Simulation summary

1. Ag1 Ca1 Co1 H6 [F4̄3m, No. 216]: GW (G0W0 from HSE06) computed smallest direct gap 4.057 eV
2. CaAgAl4Ge2 [R-3m]: r²SCAN-L electronic density of states near the Fermi level (within about 0.2 eV) 0.172 states/eV per atom
3. Co3 Si2 Zr1 [P6/mmm, No. 191]: r2SCAN lowest zone-center optical phonon frequency (negative if imaginary) -29.88 cm^-1
4. Au2 Mg3 Sc3 [P6̄2m, No. 189]: PBEsol ΔEf -0.47 eV per atom
5. Mo3 S1 Se4 Te1 [Cm, No. 8], (100)-plane biaxial strain: -1.2%: LDA energy relative to the unstrained structure 2.305 meV/atom, avg. in-plane stress (+ = tension) -1.581 GPa
6. Cd3 Mg3 S4 Se2 [P3m1, No. 156]: r2SCAN ρ 3.822 g/cm^3, average nearest-neighbor distance 2.512 Å, a-axis length 4.159 Å, lattice parameter c 20.20 Å, mean Mg-site bond distance (CN = 4) 2.524 Å
7. CsScGeBr6 [P312], +4.5% shear strain between [11-20] and [0001]: PBEsol lowest zone-center optical phonon frequency (negative if imaginary) 20.95 cm^-1, average electronic part of the relative permittivity 3.680, n∞ (orientational average) 1.918
8. Cl6 Na2 Ti1 [P3̄m1, No. 164]: PET-OMat-S (machine-learned potential) (remark: doubtful: it relaxed to a cell whose proportions differ from the given one's by over 8%) ΔEf -1.79 eV per atom
9. ordered Mg₀.₅Zn₀.₅O [P4/nmm, No. 129], P = 4.5 GPa: rigid-ion Morse (force field) volume 9.1 Å^3/atom
10. Ga1 Ni1 Ta1 [P6̄m2, No. 187]: WC (remark: doubtful: it includes the strain energy of another functional's geometry) ΔEf -0.31 eV per atom
11. Cu1 Pd1 Rh1 Zr1 [Pmmm, No. 47]: HSE06 volume 15.0 Å^3/atom
12. Br2 Cl1 In1 Mg1 [P4/mmm, No. 123], under uniaxial strain of +3% in the [110] direction: revM11 computed smallest direct gap 8.290 eV
13. Cs1 F6 Li1 Zn1 [P312, No. 149], using the CsLiHgF₆ cell parameters: LDA computed band gap 0.00 eV
14. BeSnSSe [P3m1]: PBEsol computed band gap 0.95 eV
15. ZrTiAg [P4/nmm]: MACE-MPA-0 (machine-learned potential) K0 97 GPa
16. Al2 S4 Sr1 [I422, No. 97], (110)-plane biaxial strain: +1.6%: r²SCAN+D3(BJ) (remark: without LO-TO splitting) highest Γ-point phonon frequency 511 cm^-1
17. HfNb2Mo3 [Cmmm], on the lattice of TaNb2Mo3: mBEEF electronic density of states near the Fermi level (within about 0.2 eV) 0.826 states/eV per atom
18. HfZrV10 [C2/m], +1.6% biaxial strain in the (001) plane: PBEsol (remark: without LO-TO splitting) highest Γ-point phonon frequency 271 cm^-1
19. Ag1 Cd1 Na1 S4 Si1 [I4̄, No. 82]: AK13 hole conductivity effective mass (directional harmonic mean) 1.978 m0
20. Ba1 In3 Zn1 [I4̄m2, No. 119]: r²SCAN+D4+SOC ΔEf -0.44 eV per atom
21. I1 Mg1 O6 Tl1 [P312, No. 149], P = 16 GPa: r2SCAN volume 11.0 Å^3/atom
22. Ca1 Cs2 S1 Se3 Zn2 [Cm, No. 8], using the Cs₂SrZn₂Se₃S cell parameters: r2SCAN lowest zone-center optical phonon frequency (negative if imaginary) 41.96 cm^-1
23. B1 Cu1 Hg2 S4 [I4̄, No. 82]: HSE06 computed smallest direct gap 1.352 eV, hole conductivity effective mass (directional harmonic mean) 0.356 m0
24. Ag2 La1 Te4 Y1 [P2₁, No. 4]: r²SCAN+D3(BJ) volume 30.9 Å^3/atom